Calculated properties

formula	symmetry	case	functional	ΔE<sub>f</sub> [eV]
MnV<sub>2</sub>O<sub>3</sub>	C2/m, monoclinic	neutral Mn vacancy (Vac<sub>Mn</sub>), μ_Mn at the Mn-rich limit	r²SCAN	-0.08
Ti12O23(O2)	Cm	neutral Ti vacancy, Ti-rich	r²SCAN	10.88
Mg<sub>12</sub>Cd<sub>4</sub>Se<sub>15</sub>	I-43m, cubic	neutral Cd vacancy (V<sub>Cd</sub>), μ_Cd at the Cd-rich limit	r²SCAN	1.65
Ti<sub>8</sub>ON<sub>4</sub>	P-4m2, tetragonal	neutral N vacancy (V<sub>N</sub>), μ_N at the N-rich limit	r²SCAN	3.14
Cs<sub>9</sub>Ag<sub>3</sub>Sb<sub>2</sub>I<sub>6</sub>	R-3m, rhombohedral	neutral I vacancy (V<sub>I</sub>), μ_I at the I-rich limit	r2SCAN+rVV10	3.66
CaV3O6	P42/nmc	neutral O vacancy, O-rich	r²SCAN	4.91
Ca<sub>2</sub>PbZrO<sub>6</sub>	P-1, triclinic	neutral O vacancy (V<sub>O</sub>), μ_O at the O-rich limit	r²SCAN	2.47
LuAG garnet	-	neutral O vacancy (V<sub>O</sub>), μ_O at the O-rich limit	r²SCAN	6.92
YSc<sub>2</sub>O<sub>4</sub>	Cmcm, orthorhombic	neutral O vacancy (V<sub>O</sub>), μ_O at the O-rich limit	r²SCAN	6.60
AuGaO<sub>2</sub>	P6<sub>3</sub>/mmc, hexagonal	neutral Ga vacancy (V<sub>Ga</sub>), μ_Ga at the Ga-rich limit	r²SCAN	5.02
Li<sub>2</sub>ZnZrO<sub>4</sub>	I-4m2, tetragonal	neutral O vacancy (V<sub>O</sub>), μ_O at the O-rich limit	r²SCAN	5.09
RhSn<sub>4</sub>	I4<sub>1</sub>/acd, tetragonal	neutral Sn vacancy (V<sub>Sn</sub>), μ_Sn at the Sn-rich limit	r²SCAN	1.33
Ba2Au7Pb12	P-3	neutral Pb vacancy, Pb-rich	r²SCAN	0.63
SrLaCuTiO<sub>6</sub>	P2/c, monoclinic	neutral O vacancy (V<sub>O</sub>), μ_O at the O-rich limit	r²SCAN	0.47
BeAl<sub>2</sub>SiN<sub>4</sub>	C222<sub>1</sub>, orthorhombic	neutral N vacancy (V<sub>N</sub>), μ_N at the N-rich limit	r²SCAN	5.99
TaSbO<sub>5</sub>	Cc, monoclinic	neutral O vacancy (V<sub>O</sub>), μ_O at the O-rich limit	HSE	2.60
ordered Cd<sub>1.5</sub>Zn<sub>3.5</sub>Cl<sub>8</sub>	Pm, monoclinic	neutral Cd vacancy (V<sub>Cd</sub>), μ_Cd at the Cd-rich limit	r2SCAN+rVV10	0.47
Cd2Zn3I8	P21/m	neutral Cd vacancy, Cd-rich	r2SCAN+rVV10	0.59
ScRh2In	Fm-3m	neutral In vacancy, In-rich	r²SCAN	3.40
PaVO<sub>5</sub>	Pbcm, orthorhombic	neutral O vacancy (Vac<sub>O</sub>), μ_O at the O-rich limit	GGA-PBEsol	1.92
K<sub>3</sub>Sr<sub>5</sub>Ge<sub>4</sub>Ta<sub>4</sub>O<sub>24</sub>	P-43m, cubic	neutral O vacancy (V<sub>O</sub>), μ_O at the O-rich limit	r²SCAN	4.56
Zr<sub>4</sub>BN	Imma, orthorhombic	neutral B vacancy (V<sub>B</sub>), μ_B at the B-rich limit	r²SCAN	2.35
Hf<sub>7</sub>O<sub>8</sub>N<sub>4</sub>	P-1, triclinic	neutral Hf vacancy (V<sub>Hf</sub>), μ_Hf at the Hf-rich limit	r²SCAN	9.14
Mg<sub>2</sub>InN	P6<sub>3</sub>/mmc, hexagonal	neutral N vacancy (V<sub>N</sub>), μ_N at the N-rich limit	r²SCAN	2.33
TiSi<sub>2</sub>N<sub>4</sub>	R-3m, rhombohedral	neutral N vacancy (V<sub>N</sub>), μ_N at the N-rich limit	r²SCAN	3.23
HgCd3In8Se16	P-42m	neutral In vacancy, In-rich	r2SCAN+rVV10	3.56
BeCo<sub>2</sub>Al<sub>6</sub>O<sub>12</sub>	P-3m1, trigonal	neutral O vacancy (V<sub>O</sub>), μ_O at the O-rich limit	r2SCAN+U	6.62
ScTi<sub>3</sub>Ni<sub>3</sub>Pt<sub>9</sub>	C2/m, monoclinic	neutral Ni vacancy (V<sub>Ni</sub>), μ_Ni at the Ni-rich limit	r²SCAN	1.34
perovskite SrIrO<sub>3</sub>	-	neutral O vacancy (V<sub>O</sub>), μ_O at the O-rich limit	r²SCAN	3.41
Zr<sub>4</sub>GeN<sub>2</sub>	Cmcm, orthorhombic	neutral N vacancy (V<sub>N</sub>), μ_N at the N-rich limit	r²SCAN	3.89
Li<sub>7</sub>BiSe<sub>2</sub>	Ibam, orthorhombic	neutral Se vacancy (V<sub>Se</sub>), μ_Se at the Se-rich limit	r2SCANh	4.89
Ir2Ga	Pnma	neutral Ir vacancy, Ir-rich	r²SCAN	0.61